Within AM05, Cr1 Fe2 Ru1 Ta2 (space group No. 12) is found to have a near-Fermi-level density of states (DOS, window half-width ≈ 0.4 eV) of 1.227 states/eV per atom, a spin polarization P close to the Fermi level of -8.57 % and a largest single-site spin moment (m<sub>max</sub>) of 0.682 Bohr magnetons.
Within DFT (PBEsol), As1 Bi3 Se2 (space group No. 15) is found to have a near-Fermi-level density of states (DOS, window half-width ≈ 0.4 eV) of 0.486 states/eV per atom.